Simulation summary

When cubic Ba2ZrPbO6 (Fm-3m, no. 225) is calculated with PBE, the density ρ is 7.055 g/cm3, the average nearest-neighbor distance ⟨dNN⟩ is 2.293 Å, the unit-cell parameter a is 8.572 Å and the avg. NN distance at the Pb site (6 neighbors) is 2.189 Å.
We ran PBEsol on monoclinic Al3BAs4 (Cm, no. 8) and found that its hole effective mass mh* harmonically averaged over directions is 0.211 m₀.
We ran PBEsol on tetragonal LiMg14SbO16 (P4/mmm, no. 123) ((110) plane strained biaxially by +1.5%) and found that its volume is 10 Å³/atom.
We ran PBE on monoclinic MgHg3O4 (Pm, no. 6) (2 GPa) and found that its unit-cell parameter a is 5.905 Å, its b-axis lattice constant is 3.518 Å, its cell length c is 6.307 Å, its density ρ is 8.746 g/cm3, its average nearest-neighbor distance ⟨dNN⟩ is 2.126 Å and its avg. NN distance at the Hg site (4 neighbors) is 2.280 Å.
When trigonal Cd4Zn2S3Se3 (P3m1, no. 156) is calculated with PET-OMAD-S (machine-learned potential), the modulus of rigidity (Hill average) is 18.62 GPa, the Young's modulus (Voigt–Reuss–Hill average) is 50.44 GPa, the C11 is 80.13 GPa, the C12 is 46.27 GPa, the C13 is 40.90 GPa and the C33 is 106.3 GPa.
When tetragonal Cd2TeSe (P-4m2, no. 115) (-4.5% biaxial strain parallel to (001), zero out-of-plane strain) is calculated with PW91, the ΔE vs. the undeformed cell is 40.50 meV per atom and the average in-plane stress (tensile positive) is -4.826 GPa.
We ran WC on rhombohedral BaB2SnO6 (R-3, no. 148) and found that its formation energy per atom is -2.4 eV atom⁻¹.
We ran PBEsol on a free-standing 2D crystal of InGaS2 (in-plane uniaxial ε = -1.5%, ⊥ shortest lattice translation) and found that its average nearest-neighbor distance ⟨dNN⟩ is 2.418 Å, its distance between the outermost atomic planes is 4.931 Å, its distance from sulfur to the closest atom in its first coordination shell is 2.357 Å, its first-shell S bond distance (max.) is 2.484 Å and its lateral strain ε_lat (in-plane) is 0.479 %.
When monoclinic MoSeS (C2/m, no. 12) ((100) plane strained biaxially by -1%) is calculated with GFN1-xTB (tight binding) (remark: doubtful: it relaxed to a cell whose proportions differ from the given one's by over 8%), the volume is 19 Å³/atom.
When trigonal InGa3Al2N6 (P3m1, no. 156) is calculated with LDA (remark: doubtful: it includes the strain energy of another functional's geometry), the formation energy per atom is -0.9 eV atom⁻¹.
When monoclinic Sr2RuNbO6 (C2/m, no. 12) ((001) plane strained biaxially by +0.8%) is calculated with PBEsol, the volume is 12 Å³/atom.
When monoclinic TiMoTe4 (P21/m, no. 11) ((001) plane strained biaxially by +3%) is calculated with PBE+D3(BJ), the electronic DOS in a window of about ±0.4 eV centered on the Fermi energy is 0.479 states/eV per atom, the ΔE vs. the undeformed cell is 15.75 meV per atom and the average in-plane stress (tensile positive) is 3.426 GPa.
When MgHgIn4S8 (F-43m) (+4.5% biaxial strain in the (110) plane) is calculated with GLLB-SC, the electron band mass is 0.11 m₀.
When TiTaNbRu3 (Pmm2) (at 8 GPa) is calculated with PBEsol, the first-shell Nb bond distance (max.) is 3.231 Å and the volume strain εV is -2.952 %.
We ran HSE06 on a free-standing 2D crystal of Mg2SiSe6S (under an in-plane biaxial strain of -1.5%) (remark: doubtful: the cells may differ in a second way, such as a distortion that only some of them made, so their differences needn't come from the stated change) and found that its calculated direct band gap is 1.893 eV.
We ran revPBE on MgCu2-type LuAl2 ((001) plane strained biaxially by -0.75%) and found that its electronic DOS in a window of about ±0.2 eV centered on the Fermi energy is 0.573 states/eV per atom.